DFT results

Zn2Ti3O8 (C2/m) by r2SCAN meta-GGA => ε_∞ 5.14, ionic dielectric constant 55.7, n 2.27, optical birefringence 0.397, electronic zero-frequency reflectivity R(0) 0.150, electronic part of the polarisability (α_el) 20.0 Å³ per formula unit
La2NiO3F2 (Cccm) by r²SCAN+U and HSE06 (remark: has imaginary modes) => ε_∞ 3.78, n 1.94, optical birefringence 0.045, electronic zero-frequency reflectivity R(0) 0.103, electronic part of the polarisability (α_el) 12.2 Å³ per formula unit, frequency of the highest polar LO mode 585 cm-1
Sr6YAl(BO3)6 (R-3) by r2SCAN meta-GGA => ε_∞ 3.01, ionic dielectric constant 7.20, n 1.74, optical birefringence 0.015, electronic zero-frequency reflectivity R(0) 0.072, electronic part of the polarisability (α_el) 37.2 Å³ per formula unit
Cu2BeSiTe4 (I-42m) by r²SCAN and r²SCAN+rVV10 => ε_∞ 10.7, ionic dielectric constant 1.23, n 3.27, optical birefringence 0.115, electronic zero-frequency reflectivity R(0) 0.283, electronic part of the polarisability (α_el) 36.1 Å³ per formula unit